According to r2SCAN, an In atom (with a share of the trapped electrons; neighbours O at 2.09, 2.11, 2.23 and 2.39 Å; nearest metal In at 2.87 Å; 3.2 Å from the defect) at interstitial H (charge -1; as a hydroxyl; nearest metals Ga at 2.3 Å, Zn at 2.6 Å, In at 2.8 Å, In at 2.8 Å and Zn at 2.9 Å) in InGaZnO₄ (amorphous, low density, 5.53 g/cm³) (remark: a learned potential made the glass; it may ionize in a larger cell; metals trap two of the electrons, and in HSE06 such forms are almost never as stable as charge +1; includes a lasting rearrangement of the glass) has a gain of s electrons in the atom's sphere (relative to the same atom without the defect) of 0.09.